Computed values

Calculations on HfSeS [No. 12] with PBE+D3(BJ) yield an average bond length from S to its 3 closest atoms of 2.536 Å and an average bond length from Se to its 3 closest atoms of 2.674 Å.